First-principles data

Compound  Symmetry  Functional  Result
triclinic La<sub>11</sub>V<sub>4</sub>O<sub>26</sub>  P-1, #2  r2SCAN+U  C<sub>44</sub> 45.1 GPa; C<sub>55</sub> 42.0 GPa; C<sub>66</sub> 40.4 GPa; C<sub>14</sub> -7.9 GPa; C<sub>15</sub> 2.2 GPa; C<sub>16</sub> -3.3 GPa
Ti5Nb2Mo2  C2/m  r²SCAN  C<sub>11</sub> 209 GPa; C<sub>12</sub> 104 GPa; C<sub>13</sub> 107 GPa; C<sub>22</sub> 221 GPa; C<sub>23</sub> 119 GPa; C<sub>33</sub> 221 GPa
SnSbTeSe2  P21/m  r2SCAN+rVV10  C<sub>44</sub> 15.9 GPa; C<sub>55</sub> 4.7 GPa; C<sub>66</sub> 8.2 GPa; C<sub>15</sub> -2.0 GPa; C<sub>25</sub> 0.5 GPa; C<sub>35</sub> 8.7 GPa
orthorhombic Cu<sub>2</sub>ZnSnS<sub>4</sub>  Pmn2<sub>1</sub>, #31  r²SCAN  C<sub>11</sub> 123 GPa; C<sub>12</sub> 57.6 GPa; C<sub>13</sub> 44.6 GPa; C<sub>22</sub> 119 GPa; C<sub>23</sub> 45.9 GPa; C<sub>33</sub> 151 GPa